Simulation summary

At the hybrid DFT (HSE06) level, triclinic KSnO2 (space group No. 2) shows a calculated direct gap Eg^dir of 3.84 eV.
According to hybrid DFT (HSE06), orthorhombic Mg2HgZnS4 (space group No. 31) has a calculated bandgap of 2.9 eV.
According to hybrid DFT (HSE06), rhombohedral MgIn2Se2S2 (space group No. 166) has a calculated bandgap of 2.1 eV.
At the DFT (r2SCAN) level, the (010) surface plane of monoclinic RbAuS3 (space group No. 15) shows a valence band maximum below the vacuum level of 4.7 eV.